crystal	symmetry	system	method	remark	result
otherwise hydrogen-terminated Si(001)-2×1 surface	-	reaction Si2Cl6(g) → Si2Cl5* + Cl* (dissociative adsorption) at the two atoms of one dimer (bare Si and bare Si), slab area 2.36 nm² per cell	RPBE//r2SCAN+rVV10	r2SCAN+rVV10 missed its lab check on barriers	activation barrier (from the adsorbed state) 0.62 eV; transition-state energy (relative to the separated reactants) 1.13 eV; reverse barrier 2.50 eV; overall barrier (largest rise from any state to a later one) 1.13 eV
tetragonal (P42/nmc) phase of HfO$_{2}$ doped with Lu on 18.8% of cation sites, with 4.69% of the O sites vacant for charge compensation	-	fully relaxed, single Hf$_{26}$Lu$_{6}$O$_{61}$ SQS	HSE06 on r2SCAN+rVV10 geometries	not checked against measurements; the tetragonal cell is distorted, and is tetragonal only on average; nearer to cubic than to tetragonal	calculated band gap (counting any defect levels) 5.88 eV
clean tungsten (110) surface	-	tetrakis(ethylmethylamido)hafnium adsorbed on a full inhibitor layer of pyridine (bound by pyridine → C5H4N* + ½ H2; 4.7 per nm²), simulation cell cross-section 1.48 nm²	optB88-vdW//r2SCAN+rVV10	not checked against measurements	molecular adsorption energy (negative if bound) -0.94 eV
zinc-blende ZnSe	F-43m	B on Zn's site	r2SCAN	-	Bader charge of the B atom (defect charge +1) 0.77 e